- Ti5PtZn2 (I4/mmm): PBEsol minimum optical phonon frequency ω_min at the Γ point (imaginary modes negative) 63.05 1/cm
- WSb2S (C2/m), (110) surface, 9.4 Å film: PBEsol vacuum work function 4.37 eV
- MgLa2HfO6, (11-20) film, about 11 Å thick, with Se for the outermost O: SG4 electron affinity 3.92 eV
- ordered Mg0.4Cd0.2Zn0.4Se (Imm2), antimony substituting for selenium (next to 3 Mg and 1 Zn), 2.86% Sb: r2SCAN unit cell dimension a 4.121 Å, unit cell dimension b 20.79 Å, lattice constant c 5.951 Å, ⟨d⟩ from the doped site to its 4 NNs 2.734 Å, atomic volume change ΔΩ/Ω0 0.812 %
- Sc4SeS3 (Pm-3m), neutral S vacancy, 32-atom cell: HSE06 density of states within about 0.4 eV of the Fermi energy 0.434 states/eV per atom
- AgInSe2 (R-3m), (11-20) surface, 3.9 Å film: PBEsol ionization potential 5.92 eV
- RuZn3Cd3 (C2/m): r2SCAN+SOC (remark: doubtful: it includes the strain energy of another functional's geometry) enthalpy of mixing ΔH_mix from the Fm-3m end members RuZn6 and RuCd6 74.97 meV atom⁻¹
- BiInSe3 (Pnma), (001) surface, 13.5 Å film: PBEsol electron affinity 4.36 eV
- ScMnSi, thin (100)-oriented layer, about 8 Å thick (on the ordered crystal's own axes): HSE06 theoretical band-gap energy 0.00 eV
- PaCl4 (I41/amd): PBEsol unit cell dimension a 8.290 Å, lattice constant c 7.484 Å, density ρ 4.815 g/cm³, avg. NN distance rNN 2.657 Å, shortest interatomic distance d_min 2.657 Å; vs experiment: a = 8.377, c = 7.479 Å, density 4.72 g/cm³ (298 K)
- FeCoAl2 (P4/mmm), iridium substituting for cobalt, 1 in 8: r2SCAN (remark: doubtful: it includes the strain energy of another functional's geometry) substitution energy -0.96 eV
- MgPtP (Pmc21): HISS density of states within about 0.4 eV of the Fermi energy 0.125 states/eV per atom
- Mg2Sc6O (Fm-3m), (111) surface, 5.2 Å film: PBEsol vacuum work function 3.92 eV
- La4NiPd3Zn2 (Cm): r2SCAN cell volume per atom 22.3 Å³/atom
- KCuH2 (I-42d), neutral hydrogen vacancy, 32-atom cell: TM net spin magnetisation per cell 0.932 μ_B, highest spin moment of any atom 0.068 μ_B
- ordered CsK0.5Rb0.5TeSe2 (Cm): r2SCAN cell volume per atom 37.4 Å³/atom
- Sr2Cu2CoO2S2 (I4/mmm), (100) surface, 5.7 Å film: r2SCAN surface energy γ 0.85 J/m^2
- Ir2In5 (C2/c), (001) surface, 3.8 Å film: PBEsol surface energy γ 1.08 J/m^2
- scheelite-type YVO4, neutral oxygen self-interstitial, 24-atom cell, from the pure elements: LAK (remark: doubtful: it includes the strain energy of another functional's geometry) E_form 1.96 eV
- BeZn3S2Se2 (R3m), (11-20) surface, 7.6 Å film: HSE06 avg. NN distance rNN 2.245 Å, distance between the top and bottom atomic planes of the slab 6.512 Å, shortest interatomic distance d_min 2.006 Å
- ordered Zr1.5Ti0.5Ta3Si4 (P1): r2SCAN+SOC (remark: doubtful: it includes the strain energy of another functional's geometry) enthalpy of mixing ΔH_mix from the P21/c end members Ti2Ta3Si4 and Zr2Ta3Si4 2.755 meV atom⁻¹
- KCoCl3, thin (10-10)-oriented layer, about 12 Å thick (on the ordered crystal's own axes), with Cs for the outermost K: PBEsol avg. NN distance rNN 2.580 Å, thickness between the outermost atoms 9.811 Å, first-neighbor distance from a substitutional site to the film's host atoms 3.397 Å
- MoRhCo2 (P3m1), (11-20) surface, 6.6 Å film: PBEsol theoretical band-gap energy 0.00 eV
- Ti3Nb2Ru5 (P4/mmm), (101) surface, 6.0 Å film: r2SCAN theoretical band-gap energy 0.00 eV
- TaMoSi (Ima2): PET-OMat-S (machine-learned potential) formation enthalpy -0.45 eV/atom
- Sc4TaS2 (Cmcm): vdW-DF-cx theoretical band-gap energy 0.00 eV
- YFeIrSi2 (I-4m2), (100) surface, 8.0 Å film: HSE06 density of states within about 0.2 eV of the Fermi energy 0.370 states/eV per atom, spin polarisation in the vicinity of the Fermi level 21.87 %, highest spin moment of any atom 2.970 μ_B
- ordered Si0.5Ge0.5 (P1), bismuth substituting for silicon (site 6 of 7), 1 in 14: HSE06 theoretical largest energy gap near the Fermi level 0.780 eV, theoretical E_gap (HOMO-LUMO) 0.000 eV; vs experiment: Si0.5Ge0.5 (alloy, amorphous): optical gap 1.45 eV (film, hydrogenated a-Si,Ge:H, about 50 at.% Ge, glow discharge, Tauc plot)
- Mg2CdSe3 (Cc), (010) surface, 12.7 Å film: r2SCAN surface energy γ 0.46 J/m^2
- CsClF2 (C2/m): PBEsol cell volume per atom 28.2 Å³/atom
- Hf2TaSn2Se10 (C2/m), ultrathin sheet, 2 layers: r2SCAN (remark: doubtful: the cells may differ in a second way, such as a distortion that only some of them made, so their differences needn't come from the stated change) density of states within about 0.2 eV of the Fermi energy 0.114 states/eV per atom
- MnPtSeS3 (Pm): r2SCAN+rVV10 (remark: not the ground state) density ρ 6.023 g/cm³, avg. NN distance rNN 2.379 Å, unit cell dimension a 5.550 Å, unit cell dimension b 3.508 Å, lattice constant c 6.021 Å, interaxial angle β in the conventional cell 90.34 degrees